Computed values

Task: estimate the r²SCAN+rVV10 on rev-vdW-DF2 geometries result for an ordered monolayer of the carboxylic acid C13H26O2 (R-COOH → RCOO* + ½ H2, R = dodecyl) on adsorbate-free Ir(111) surface (molecules packed at 4.49 per nm², 2 to a cell) (remark: not checked against measurements; a thicker slab probably binds a little more strongly).
Answer: reaction energy per molecule (from the uncoated surface and the gas, negative if favourable) -1.96 eV

Q: What does r²SCAN+rVV10 on rev-vdW-DF2 geometries give for an ordered monolayer of the carboxylic acid C3H6O2 (R-COOH → RCOO* + ½ H2, R = ethyl) on adsorbate-free Ag(111) surface (molecules packed at 3.97 per nm², 2 to a cell) (remark: not checked against measurements)?
A: The reaction energy per molecule (from the uncoated surface and the gas, negative if favourable) is -0.61 eV and the work function of the uncoated surface is 4.55 eV.

Q: What does rev-vdW-DF2 give for an ordered monolayer of the thiol C11H24OS (R-SH → RS* + ½ H2, R = 11-hydroxyundecyl) on adsorbate-free Pt(111) surface (molecules packed at 4.28 per nm², 2 to a cell) (remark: not checked against measurements)?
A: The reaction energy per molecule (from the uncoated surface and the gas, negative if favourable) is -2.52 eV, the reaction energy per area (from the uncoated surface and the gas, negative if favourable) is -10.8 eV/nm² and the work function of the uncoated surface is 5.99 eV.

Task: estimate the r²SCAN+rVV10 on rev-vdW-DF2 geometries result for an ordered monolayer of the carboxylic acid C7HF5O2 (R-COOH → RCOO* + ½ H2, R = pentafluorophenyl) on adsorbate-free Ru(0001) surface (molecules packed at 2.65 per nm², 1 to a cell) (remark: not checked against measurements).
Answer: reaction energy per molecule (from the uncoated surface and the gas, negative if favourable) -1.93 eV and work function of the uncoated surface 5.17 eV

Task: estimate the optB88-vdW on rev-vdW-DF2 geometries result for an ordered monolayer of the alkene C6H12 (Ge-H* + R-CH=CH2 → Ge-CH2CH2R*, R = butyl) on Ge(111), with one H on each top Ge atom (3.61 molecules per nm², 1 per cell) (remark: not checked against measurements).
Answer: reaction energy per molecule (from the uncoated surface and the gas, negative if favourable) -1.73 eV

Q: What does optB88-vdW on rev-vdW-DF2 geometries give for an ordered monolayer of the carboxylic acid C12H22O2 (R-COOH → RCOO* + ½ H2, R = undec-10-enyl) on adsorbate-free Au(111) surface (molecules packed at 4.58 per nm², 1 to a cell) (remark: not checked against measurements; without the herringbone reconstruction)?
A: The reaction energy per molecule (from the uncoated surface and the gas, negative if favourable) is -0.99 eV.

Q: What does BEEF-vdW on rev-vdW-DF2 geometries give for an ordered monolayer of the sulfonic acid C4H10O3S (R-SO3H → RSO3* + H*, R = butyl, H* on a surface anion) on bare tetragonal SrTiO3(001), TiO2-ended (molecules packed at 4.95 per nm², 3 to a cell) (remark: not checked against measurements)?
A: The reaction energy per molecule (from the uncoated surface and the gas, negative if favourable) is -1.79 eV.

Task: estimate the rev-vdW-DF2 result for an ordered monolayer of the thiol C12H10S (R-SH → RS* + H*, R = biphenyl-4-yl, H* on a surface anion) on bare (10-10) surface of AlN (molecules packed at 2.59 per nm², 2 to a cell) (remark: not checked against measurements).
Answer: reaction energy per molecule (from the uncoated surface and the gas, negative if favourable) -3.70 eV and reaction energy per area (from the uncoated surface and the gas, negative if favourable) -9.6 eV/nm²

Task: estimate the optB88-vdW on rev-vdW-DF2 geometries result for an ordered monolayer of the carboxylic acid C7HF5O2 (R-COOH → RCOO* + ½ H2, R = pentafluorophenyl) on bare Al(111) (3.63 molecules per nm², 2 per cell) (remark: not checked against measurements; a thicker slab binds a little more weakly).
Answer: reaction energy per molecule (from the uncoated surface and the gas, negative if favourable) -2.59 eV

Task: estimate the BEEF-vdW on rev-vdW-DF2 geometries result for an ordered monolayer of the carboxylic acid C13H26O2 (R-COOH → RCOO* + H*, R = dodecyl, H* on a surface anion) on bare (110) surface of RuO2 (molecules packed at 2.55 per nm², 1 to a cell) (remark: not checked against measurements; r2SCAN+rVV10's magnetism here may be an artefact; without spin, though the layer may be magnetic).
Answer: reaction energy per molecule (from the uncoated surface and the gas, negative if favourable) -3.07 eV

Q: What does rev-vdW-DF2 give for an ordered monolayer of the phosphonic acid C11H26NO3P (R-PO(OH)2 → RPO3H* + H*, R = 11-aminoundecyl, H* on a surface anion) on bare monoclinic HfO2(001) (3.79 molecules per nm², 1 per cell) (remark: not checked against measurements; the surface may rebuild to a lower form)?
A: The reaction energy per molecule (from the uncoated surface and the gas, negative if favourable) is -4.36 eV and the reaction energy per area (from the uncoated surface and the gas, negative if favourable) is -16.5 eV/nm².

Q: What does BEEF-vdW on rev-vdW-DF2 geometries give for an ordered monolayer of the phosphonic acid C11H25O4P (R-PO(OH)2 → RPO3H* + H*, R = 11-hydroxyundecyl, H* on a surface anion) on bare wurtzite ZnO(10-10) (3.98 molecules per nm², 2 per cell) (remark: not checked against measurements; a proton has passed between the heads, so the equation gives their average form)?
A: The reaction energy per molecule (from the uncoated surface and the gas, negative if favourable) is -3.24 eV.